First-principles data

compound  symmetry  case  theory  remark  substitution energy [eV]
3R graphite (C)  -  Ge_C defect, 1 in 50  HSE06  doubtful: it includes the strain energy of another functional's geometry  5.57
L12 PdCu3  Pm-3m  Zr substituting for Pd, 1 in 8  r²SCAN+D3(BJ)-ATM  -  0.57
CoNi₄Si₁₀  C2/m  Ge_Si defect (site 1 of 5), 1 in 30  HSE06  -  0.56
Sr₂AuZn₃  Fmmm  Cd_Zn defect (site 2 of 2), 1 in 18  BEEF-vdW  doubtful: it includes the strain energy of another functional's geometry  0.07
TiMoGe₄  C2/m  Zr_Ti defect, 1 in 6  optB88-vdW  doubtful: it includes the strain energy of another functional's geometry  -0.21
LiNbO3-type ZnTiO₃  -  Ru_Zn defect, 1 in 8  HSE06  doubtful: it includes the strain energy of another functional's geometry  1.90
Rb₂Cu₂ZrS₄  P1̄  Sr_Rb defect, 1 in 6  PBEsol  -  -0.79
Ti5In6  C2/m  Nb substituting for Ti (site 2 of 3), 1 in 15  PBEsol  -  0.73
ordered Cd₀.₅Hg₀.₅Se₀.₂₅Te₀.₇₅  Pmm2  Cu_Hg defect, 1 in 8  HSE06  doubtful: it includes the strain energy of another functional's geometry  0.68
Hf₂V₃Pt  R3̄m  Pd_Pt defect, 1 in 4  TM  doubtful: it includes the strain energy of another functional's geometry  1.28
KAgCO₃  Ibca  F_O defect (4-fold site), 1 in 12  r²SCAN+D3(BJ)-ATM  -  1.15
Mo2GaC MAX phase  P63/mmc  W substituting for Mo, 1 in 16  r2SCAN  -  0.40
LiNbO3-type ZnGeO₃  R3c  Cd_Zn defect, 1 in 8  r²SCAN+D3(BJ)-ATM  -  1.12
MgCd₂Te₃  Cc  Ag_Cd defect (site 2 of 2), 1 in 12  r²SCAN+rVV10+SOC  doubtful: it includes the strain energy of another functional's geometry  1.56
TiIr₆Rh  Fm3̄m  Fe_Rh defect, 1 in 4  HSE06  doubtful  -0.40
Ag₈Sn  I4/mmm  Pb_Ag defect (next to 10 Ag and 2 Sn), 1 in 24  LDA  doubtful: it includes the strain energy of another functional's geometry  0.70
WIrO₄  Cmmm  Cr_W defect, 1 in 4  PBEsol  -  -0.18
CaY2HfP4  P2/m  Nb substituting for Hf, 1 in 4  vdW-DF-cx  doubtful: it includes the strain energy of another functional's geometry  1.53
Sr₃Ag₂Zn₂P₄  P3̄m1  Se_P defect (4-fold site), 1 in 16  HSE06  -  -0.33
Cd₂HgSe₂Te  Cm  P_Se defect (site 3 of 4), 1 in 12  HSE06  doubtful: it includes the strain energy of another functional's geometry  2.26
orthorhombic SiSe₂  -  Ir_Si defect, 1 in 12  r2SCAN  doubtful: it includes the strain energy of another functional's geometry  2.44
orthorhombic MgGeN₂  Pna2₁  Au_Mg defect, 1 in 8  r²SCAN+rVV10  -  5.70
AgC2N3  Pnma  Mg substituting for Ag, 1 in 8  LDA  doubtful: it includes the strain energy of another functional's geometry  -1.89
Ca₃Cu₂Mn₂As₄  P3̄m1  Zn_As defect (3-fold site), 1 in 12  PBEsol  -  2.76
antiferroelectric NaCN  Pmmn  P substituting for N, 1 in 16  SevenNet-0 (machine-learned potential)  -  3.61
TaV₂Ge₆  C222  Hf_V defect, 1 in 8  optB86b-vdW  doubtful: it includes the strain energy of another functional's geometry  -0.82
P₂Se  P2₁/m  Si_P defect (next to 3 P), 1 in 16  vdW-DF  doubtful: it includes the strain energy of another functional's geometry  0.56
ordered HgS₀.₂₅Se₀.₇₅  Pmn2₁  As_Se defect (site 1 of 2), 1 in 12  HSE06  doubtful: it includes the strain energy of another functional's geometry  1.62
cinnabar-type HgSe  -  Si_Se defect, 1 in 12  rVV10  -  1.95
BaBiO₃  P1̄  Pb_Bi defect (site 2 of 2), 1 in 6  HSE06  doubtful: the cell isn't fully relaxed  0.83
Li₂CaGe  Fm3̄m  Zn_Li defect, 1 in 32  PBEsol  -  0.82
ordered HgS₀.₄Te₀.₆  I4̄m2  As_S defect, 1 in 10  N12  doubtful: it includes the strain energy of another functional's geometry  0.84